Compound, Space group, Theory, r2SCAN BTE coherent share of κ_lat at 300 K [%], "κL,max/κL,min at 300 K (r2SCAN, BTE)", Smallest principal value of the lattice thermal conductivity tensor at 300 K calculated with the r²SCAN functional [W/mK], Mean phonon Γ/ω at 300 K (r2SCAN BTE) [%], Directionally averaged lattice thermal conductivity κL at 300 K from the r2SCAN phonon BTE [W/mK]
Li2BaGeSe4, I-42m, Boltzmann equation in r2SCAN, 4.66, 1.15, 2.09, 2.44, 2.31